formula  system  theory  aluminum 3s content of the orbital containing the added electron in the relaxed negative ion [%]  aluminum 3p content of the orbital containing the added electron in the relaxed negative ion [%]  chlorine 3p content of the orbital containing the added electron in the relaxed negative ion [%]  fraction of the relaxed anion's excess-electron orbital outside the occupied free-atom shells [%]  rms radius of the added electron's orbital at the anion equilibrium geometry [Å]
gaseous AlCl2(NCO)  name: dichloro(isocyanato)aluminium  ωB97M-V//ωB97X-D3(BJ)  37  32  16  9  2.0